Formula & Symmetry & Method & Result & lab value \\
\hline
hexagonal ScPdGe & P-62m, No. 189 & r2SCAN & density 7.25 g/cm3; signed distance to the hull of all other phases (positive above) -59 meV/atom; atomisation energy per atom 4.98 eV atom⁻¹; electronic density of states at the Fermi level N(E_F) 0.59 per eV per atom & - \\
monoclinic CrVI2Cl2 & C2/c, No. 15 & r2SCAN+U+rVV10 & density 4.34 g/cm3; signed distance to the hull of all other phases (positive above) 41 meV/atom & - \\
monoclinic LiVO2 & Cm, No. 8 & r2SCAN & density 4.19 g/cm3; signed distance to the hull of all other phases (positive above) 107 meV/atom; atomisation energy per atom 5.46 eV atom⁻¹ & LiVO2 (R-3m): density 4.4 g/cm³ \\
double perovskite Sr2MgOsO6 & - & r2SCAN & density 6.60 g/cm3; signed distance to the hull of all other phases (positive above) -50 meV/atom; atomisation energy per atom 5.52 eV atom⁻¹; electronic density of states at the Fermi level N(E_F) 0.34 per eV per atom & - \\
monoclinic Cs2SiTe3 & C2/m, No. 12 & r2SCAN & density 4.06 g/cm3; signed distance to the hull of all other phases (positive above) -9 meV/atom; atomisation energy per atom 3.00 eV atom⁻¹ & - \\
monoclinic Ga2S3 & Cc & PBE & density 3.42 g/cm3; signed distance to the hull of all other phases (positive above) -21 meV/atom; atomisation energy per atom 3.56 eV atom⁻¹ & density 3.74 g/cm³ (α, monoclinic), cohesive energy 3.92 eV per atom (heats of formation) \\
cubic InAcTe2 & Fm-3m, No. 225 & r2SCAN & density 7.45 g/cm3; signed distance to the hull of all other phases (positive above) 152 meV/atom; atomisation energy per atom 3.79 eV atom⁻¹ & - \\
monoclinic AgB3O5 & C2, No. 5 & r2SCAN+rVV10 & density 4.17 g/cm3; signed distance to the hull of all other phases (positive above) 122 meV/atom; atomisation energy per atom 6.13 eV atom⁻¹ & - \\